Simulation summary

cubic NbIr<sub>3</sub>(110)/orthorhombic Ca<sub>3</sub>SiO(100) interface | r²SCAN+rVV10 with HSE06 band edges (remark: this method failed a lab check: a barrier's change between two metals on one substrate) | electron barrier: 0.324 eV | hole barrier: 0.230 eV
trigonal SrMg<sub>2</sub>As<sub>2</sub>(0001) on a rhombohedral B(10-11) substrate | r²SCAN+rVV10 | shortest distance across: 2.17 Å | interface dipole: -1.81 eV
cubic Li<sub>2</sub>O(111)/tetragonal ZnF<sub>2</sub>(101) | r²SCAN+rVV10 with HSE06 band edges | valence offset (film less substrate): 2.95 eV | conduction offset (film less substrate): 3.46 eV
cubic TiN(100) on a cubic PbTiO<sub>3</sub>(100) substrate | r²SCAN+rVV10 | shortest distance across: 1.93 Å | interface dipole: -1.09 eV
cubic BP(110) on an orthorhombic LaScO<sub>3</sub>(001) substrate, fit 2 | r²SCAN+rVV10 | work of separation: 2.27 J/m² | shortest distance across: 1.47 Å | interface dipole: 3.23 eV
rhombohedral BaSiF<sub>6</sub>(11-20) on an orthorhombic Ca<sub>2</sub>GeO<sub>4</sub>(101) substrate | r²SCAN+rVV10 | work of separation: 0.621 J/m² | shortest distance across: 2.28 Å | interface dipole: 1.62 eV
tetragonal Nb<sub>5</sub>Si<sub>3</sub>(100) on a triclinic HfZrO<sub>4</sub>(001) [baddeleyite (001)] substrate | r²SCAN+rVV10 (remark: this method failed a lab check: work of separation) | work of separation: 2.06 J/m²
film of Sb(0001) on N-terminated TaN(0001) (tungsten carbide structure) | r²SCAN+rVV10 | work of separation: 0.950 J/m² | work of adhesion (at most twice the metal's surface energy): 0.601 J/m² | contact angle: 0 degrees | spacing: 1.75 Å
Fm-3m Ag(110) on R-3m KDyS2(10-14) | r²SCAN+rVV10 with HSE06 band edges (remark: this method failed a lab check: a barrier's change between two metals on one substrate; 4f levels left out) | electron barrier: 0.752 eV | hole barrier: 2.41 eV
cubic Mo(100) on a tetragonal ZnP<sub>2</sub>(001) substrate | r²SCAN+rVV10 | shortest distance across: 2.36 Å | interface dipole: -0.476 eV
rhombohedral Y<sub>2</sub>C(0001)/rhombohedral MgAl<sub>2</sub>Se<sub>4</sub>(0001) interface | r²SCAN+rVV10 with HSE06 band edges (remark: this method failed a lab check: a barrier's change between two metals on one substrate) | electron barrier: 0.430 eV | hole barrier: 1.53 eV
rhombohedral RbDyS<sub>2</sub>(10-14) on a rhombohedral KNO<sub>3</sub>(11-20) substrate | r²SCAN+rVV10 | work of separation: 0.414 J/m² | shortest distance across: 2.42 Å | interface dipole: 0.531 eV
cubic NbRh<sub>3</sub>(110)/hexagonal BN(0001) interface | r²SCAN+rVV10 with HSE06 band edges (remark: this method failed a lab check: a barrier's change between two metals on one substrate) | electron barrier: 2.22 eV | hole barrier: 3.29 eV
P63/mmc C(0001) on C2/c Nb2O5(001) | r²SCAN+rVV10 (remark: this method failed a lab check: work of separation) | work of separation: 0.255 J/m²
cubic ZnBe<sub>3</sub>Te<sub>4</sub> (P-43m, cubic) | r²SCAN | density: 5.19 g/cm³ | energy above competing phases: 17 meV/atom | cohesive energy: 3.22 eV/atom
tetragonal AlGaAs<sub>2</sub>(100) [zincblende (110)] on a trigonal Se(10-10) substrate | r²SCAN+rVV10 | work of separation: 0.537 J/m² | shortest distance across: 2.39 Å | interface dipole: 0.368 eV
tetragonal NbGa<sub>3</sub>(001) on a cubic TiN(100) substrate | r²SCAN+rVV10 | work of separation: 1.52 J/m² | shortest distance across: 2.13 Å | contact potential: 1.57 eV
cubic Al(100) on a cubic HoMg(100) substrate | r²SCAN+rVV10 | work of separation: 2.44 J/m² | shortest distance across: 2.81 Å | contact potential: 1.34 eV
hexagonal V<sub>2</sub>AlC(0001) on a cubic Mg<sub>2</sub>GeO<sub>4</sub>(111) substrate | r²SCAN+rVV10 | shortest distance across: 1.94 Å | interface dipole: -1.30 eV
YAlTe3 (Pnma) | r²SCAN | volume: 34 Å³/atom
I4/mcm Ta5Si3(110) on P61 In2Se3(10-10) | r²SCAN+rVV10 | shortest distance across: 2.54 Å | interface dipole: -1.02 eV
junction between InGaP (In fraction 0.5) and In<sub>0.0625</sub>Al<sub>0.3125</sub>Ga<sub>0.625</sub>As<sub>0.5</sub>P<sub>0.5</sub> (substrate: GaAs(001)) | HSE06 + spin-orbit coupling | electron barrier from the first layer into the second: 0.0793 eV | hole barrier from the first layer into the second: -0.131 eV | calculated first layer's gap: 1.94 eV | calculated second layer's gap: 1.89 eV
junction between Ge and Hg<sub>0.125</sub>Mg<sub>0.875</sub>S<sub>0.75</sub>Se<sub>0.125</sub>Te<sub>0.125</sub> (substrate: In<sub>0.3125</sub>Ga<sub>0.6875</sub>As(110)) | HSE06 + spin-orbit coupling (remark: this method failed a lab check: barrier for electrons) | electron barrier from the first layer into the second: 0.292 eV
cubic BaTe(100) on a triclinic HfZrO<sub>4</sub>(001) [baddeleyite (001)] substrate | r²SCAN+rVV10 | work of separation: 0.965 J/m² | shortest distance across: 2.61 Å | interface dipole: -1.08 eV
tetragonal In(001) on a monoclinic NbSe<sub>3</sub>(001) substrate | r²SCAN+rVV10 | work of separation: 0.662 J/m² | shortest distance across: 2.72 Å
Pt<sub>3</sub>W on SiO<sub>2</sub> | r²SCAN (remark: a learned potential made the glass) | effective work function: 4.85 eV | work function of the parted electrode: 5.06 eV | unrelaxed work of separation: 0.515 J/m²
orthorhombic ZrGe(010) on an orthorhombic CrB<sub>4</sub>(001) substrate | r²SCAN+rVV10 | work of separation: 3.35 J/m² | shortest distance across: 2.21 Å | contact potential: -1.28 eV
hexagonal Nb<sub>2</sub>AlC(0001) on an orthorhombic AlGaN<sub>2</sub>(100) [wurtzite (11-20)] substrate | r²SCAN+rVV10 (remark: this method failed a lab check: work of separation) | work of separation: 3.31 J/m²
triclinic Mo<sub>9</sub>Ni<sub>7</sub>P<sub>6</sub> (P-1, triclinic) | r²SCAN | net moment: 0.0 μB/atom
NbC/BeTe(001) contact | r²SCAN with HSE06 band edges (remark: this method failed a lab check: a barrier's change between two contacts on one III–V crystal; this method failed a lab check: a barrier's change between two nitrides or other such compounds on Si or Ge) | electron barrier: 1.32 eV | hole barrier: 1.09 eV
Fd-3m Bi2Ru2O7(110) on Pm-3m Cu3Au(110), fit 2 | r²SCAN+rVV10 | work of separation: 1.81 J/m² | shortest distance across: 1.89 Å | contact potential: 0.358 eV
In0.875Al0.125As/AlAs0.6875Sb0.3125 on InP(001) | HSE06 + spin-orbit coupling | electron barrier from the first layer into the second: 0.785 eV | hole barrier from the first layer into the second: 0.138 eV | calculated first layer's gap: 0.600 eV | calculated second layer's gap: 1.52 eV